First-principles data

Formula; Symmetry; Case; Method; Remark; Formation energy E_f [eV]
SrZnSbF; P4/nmm; point defect V_Sr⁰, 32-atom cell, from the pure elements; PBEsol; doubtful; 3.49
CaZn; Cmcm; neutral Ca interstitial, 24-atom cell, Ca-rich; LDA; doubtful: it includes the strain energy of another functional's geometry; 1.15
ScHf3Ir12; P4/mmm; neutral H interstitial, 32-atom cell, from the pure elements; r²SCAN; -; -0.08
WMo₂VSe₈; Pmm2; point defect Moᵢ⁰, 24-atom cell, from the pure elements; rVV10; doubtful: the cells may differ in a second way, such as a distortion that only some of them made, so their differences needn't come from the stated change; 1.81
SnGe₄Se₄Te; Cm; point defect Teᵢ⁰, 30-atom cell, from the pure elements; r²SCAN; doubtful: it includes the strain energy of another functional's geometry; 2.73
Ti₅V₃C₄; Cm; point defect Vac_V⁰ (site 2 of 3), 36-atom cell, from the pure elements; MS-B86bl; doubtful: it includes the strain energy of another functional's geometry; 4.47
Sc2ZrO; Cmmm; neutral Sc vacancy, 36-atom cell, from the pure elements; MACE-MPA-0 (machine-learned potential); -; 1.68
Ta₂Si (ditantalum silicide); Pnma; point defect V_Si⁰, 24-atom cell, Si-rich; HSE06; doubtful: it includes the strain energy of another functional's geometry; 3.83
TiNi₂Ga; P4/mmm; point defect Ga_Ni⁰, 32-atom cell, from the pure elements; r²SCAN; -; 0.81
Sr₃Ag₂; R3̄; point defect Ag_Sr⁰ (4-fold site), 30-atom cell, Ag-rich; PBEsol; -; 0.74
Mg₂LaPt₂; P4/mmm; point defect La_Mg⁰, 30-atom cell, from the pure elements; HSE06; doubtful: it includes the strain energy of another functional's geometry; 1.13
In7GaSe6S2; P3m1; neutral S interstitial, 48-atom cell, from the pure elements; HSE06+D3(BJ); doubtful: it includes the strain energy of another functional's geometry; 0.63
LaTa2N4; Cmcm; neutral Ta vacancy, 42-atom cell, from the pure elements; HSE06; doubtful: it includes the strain energy of another functional's geometry; 4.65
La₂ScPt₄Al₃; P4̄m2; point defect V_Pt⁰ (site 3 of 3), 30-atom cell, from the pure elements; HSE06; doubtful: it includes the strain energy of another functional's geometry; 3.43
ZrPtSe₂Te₂; P3̄m1; point defect Se_Te⁰, 24-atom cell, from the pure elements; r²SCAN-L; doubtful: it includes the strain energy of another functional's geometry; -0.11
BaAlP₂O₈; P3̄m1; point defect V_O⁰ (4-fold site), 36-atom cell, from the pure elements; MACE-MPA-0 (machine-learned potential); -; 0.27